Calculated properties

When Sc on Hf's site next to Ta on Hf's site in HfO2 [Pca21] (in its lowest form at each charge) is calculated with DD-r2SCAN (remark: the supercell may bias an open shell's anisotropy; not checked against measurements), the rate of change of the formation energy with equibiaxial tensile strain in (001), charge +1, Fermi level at the top of the valence band is 76 meV/% and the first derivative of the defect formation energy with respect to tensile strain, [100] uniaxial stress, q = +1, Fermi level pinned at the top of the valence band is 9 meV/%.